Simulation summary

WC run on Ca2AuO2Br [R-3m], (11-20) surface, 9.4 Å film (remark: doubtful: it includes the strain energy of another functional's geometry) finished: surface formation energy = 0.82 J/m^2
DFT-r2SCAN run on FePt4Ni3 [P4mm], neutral Fe-on-Pt antisite (next to 4 Fe, 4 Ni and 4 Pt), 32-atom cell finished: mean radial displacement of the defect's first coordination shell (positive outward) = -0.052 angstrom, largest atomic shift in the host crystal = 0.122 angstrom
r2SCAN+rVV10 run on TiAuAl [I4mm], (110) surface, 10.4 Å film finished: electron work function = 4.41 eV
DFT-HSE06 run on MgZrZn2, film, in (110) orientation,, about 12 Å thick finished: electron work function = 4.35 eV
DFT-PBEsol run on Y3ZrO [Pm-3m], neutral Y self-interstitial, 40-atom cell, from the pure elements finished: formation energy = 3.83 eV
DFT-PBEsol run on TlSe-type thallium indium telluride (101) surface, 10.8 Å film finished: average nearest-neighbour interatomic distance = 2.894 angstrom, height difference between the highest and lowest nuclei in the film = 9.014 angstrom, smallest interatomic separation = 2.646 angstrom
DFT-r2SCAN run on CsRbTlSb [Imm2] finished: lowest optical phonon frequency at Γ (imaginary shown as negative) = 34.74 cm^-1
DFT-PBEsol run on MgZn4S3Te2 [R3m] finished: elastic modulus C33 = 118.1 GPa, elastic modulus C44 = 13.19 GPa, νH = 0.336, polycrystalline P-wave velocity = 4.360 km s⁻¹, polycrystalline shear wave velocity = 2.168 km s⁻¹, elastic-constant Debye temperature TD = 253.6 K
DFT-HSE06 run on NaO (disodium peroxide) [Cmce], (110) surface, 8.6 Å film finished: average nearest-neighbour interatomic distance = 1.884 angstrom, height difference between the highest and lowest nuclei in the film = 7.191 angstrom, smallest interatomic separation = 1.492 angstrom
rev-vdW-DF2 run on Sn2SiGeO6 [C2/m] (remark: doubtful) finished: reciprocal of the direction-averaged inverse hole effective mass = 0.471 m_0
BEEF-vdW run on Ag3CuAl2, film, in (110) orientation,, about 9 Å thick (on the ordered crystal's own axes), with Ir for the outermost Ag (remark: doubtful) finished: density of states within about 0.2 eV of the Fermi energy = 0.500 states/eV per atom
DFT-HSE06 run on hexagonal-diamond Ge [P63/mmc], Ru substituting for Ge, 1 in 48 finished: calculated maximum gap around the Fermi energy = 0.951 eV, calculated ε(lowest unoccupied) − ε(highest occupied) = 0.951 eV